r2SCAN+rVV10 run on BiSc2Se5 (space group P-1) finished: density = 5.54 g/cm^3, energy above the convex hull of competing phases = 46 meV atom⁻¹, cohesive energy per atom = 4.39 eV/atom
r2SCAN+U run on Sr8Ni4O15 (space group Pmmm) finished: density = 5.45 g/cm^3, energy above the convex hull of competing phases = 27 meV atom⁻¹, total density of states (TDOS) at EF = 0.31 per eV per atom
r2SCAN+U run on Ba3Mo2O8 (space group C2) finished: calculated band-gap energy = 1.55 eV
r²SCAN run on (010)-oriented RuGdO4 surface (space group Pca21) finished: surface energy γ = 0.92 J/m^2
r²SCAN run on Al6Ni (space group I4/mmm), spin polarisation off finished: volume per atom = 15.5 Å^3/atom
r2SCAN+rVV10 run on Mn4SiTe2 (space group I4/mmm) finished: shear modulus G = 21 GPa, elastic modulus = 50 GPa
HSE run on Be2(NO3)3F (space group C2) finished: calculated band-gap energy = 5.70 eV
derived from r2SCAN and from AFQMC on cohesion (with the RPA's size correction) run on chalcopyrite BeCN2 finished: AFQMC cohesive energy per unit volume = 0.931 eV/Å³